r2SCAN+rVV10 predicts that R-3m CuCrO2(1-102) on C2/m Ga2O3(100) has a work of separation of 1.97 J/m², a shortest distance across of 1.94 Å and an interface dipole of -0.07 eV. r2SCAN with HSE06 band edges predicts that the BP(001)–CaAg interface (remark: this method failed its lab check) has an electron barrier of 0.58 eV and a hole barrier of 1.36 eV. r2SCAN+rVV10 predicts that a film of tetragonal InGaP₂(100) [zincblende (110)] on tetragonal AlGaAs₂(100) [zincblende (110)] has a work of separation of 2.00 J/m², a shortest distance across of 2.36 Å and an interface dipole of 0.23 eV. r2SCAN predicts that the amorphous Al₂O₃/crystalline MoNb interface, interfacial oxygen 2 nm⁻² (remark: a learned potential made the glass) has a work function of the parted electrode of 4.676 eV and a unrelaxed work of separation of 2.370 J/m².